| formula | symmetry | system | functional | work function [eV] |
|---|---|---|---|---|
| N4Ti4V | I4/m | (001) surface plane | r2SCAN meta-GGA | 2.99 |
| C5TaTi5 | C2/m | (010) surface plane | r2SCAN meta-GGA | 3.84 |
| CsCl-type AuZn | - | (211) surface plane | r2SCAN meta-GGA | 4.72 |
| FePd | P21/m | (11-2) surface plane | r2SCAN meta-GGA | 4.57 |